Calculated properties

ωB97M-V//ωB97X-D3(BJ) gives the gas-phase dissociation Rh(PMe3) → Rh + PMe3 (remark: not checked against measurements; a ground state's spin is unsure; an atom's spin-orbit lowering may be too small) a bond cleavage energy at 0 K of 2.22 eV.
ωB97M-V//ωB97X-D3(BJ) predicts that the gas-phase dissociation HfEtCl3 → HfCl3 + C2H5 (remark: not checked against measurements) has a bond cleavage energy at 0 K of 3.20 eV.
ωB97M-V//ωB97X-D3(BJ) gives the gas-phase dissociation AsH2(SiH3) → AsH(SiH3) + H (remark: not checked against measurements) a bond cleavage energy at 0 K of 3.08 eV.
B2GP-PLYP-D3(BJ)//ωB97X-D3(BJ) predicts that the gas-phase dissociation GaH2(NHtBu) → GaH2 + NHtBu (remark: not checked against measurements) has a bond cleavage energy at 0 K of 3.80 eV.
ωB97M-V//ωB97X-D3(BJ) gives gas-phase CFBr$_{2}$ fragmenting into CFBr and atomic bromine (remark: not checked against measurements) a bond cleavage energy at 0 K of 1.80 eV.
ωB97M-V//ωB97X-D3(BJ) predicts that Ge(NH$_{2}$)$_{3}$(g) dissociating to Ge(NH$_{2}$)$_{2}$(g) and NH$_{2}$(g) (remark: not checked against measurements) has a bond cleavage energy at 0 K of 1.39 eV.
PBE0-D3(BJ)//ωB97X-D3(BJ) gives the gas-phase dissociation (SiMeCl2)2 → CH3SiClSiCl2CH3 + Cl (parent molecule: 1,1,2,2-tetrachloro-1,2-dimethyldisilane) (remark: not checked against measurements) a bond cleavage energy at 0 K of 4.61 eV.
CCSD(T)//ωB97X-D3(BJ) gives gas-phase NHBr$_{2}$ fragmenting into NHBr and atomic bromine (remark: not checked against measurements) a bond cleavage energy at 0 K of 1.62 eV.
ωB97M-V//ωB97X-D3(BJ) predicts that the gas-phase dissociation GeH2Br → GeHBr + H (remark: not checked against measurements) has a bond cleavage energy at 0 K of 1.86 eV.
CCSD(T)//ωB97X-D3(BJ) predicts that the gas-phase dissociation MoO2H → Mo(O)H + O (remark: not checked against measurements; some of this molecule's thresholds have a large triples correction) has a bond cleavage energy at 0 K of 6.57 eV.
PBE0-D3(BJ)//ωB97X-D3(BJ) predicts that the gas-phase dissociation CH2NMe2 → MeN=CH2 + CH3 (parent molecule: dimethylaminomethyl radical) (remark: not checked against measurements) has a bond cleavage energy at 0 K of 1.00 eV.
r2SCAN-D4//ωB97X-D3(BJ) gives gas-phase CH$_{2}$BrI fragmenting into CHBrI and atomic hydrogen (remark: not checked against measurements) a bond cleavage energy at 0 K of 3.87 eV.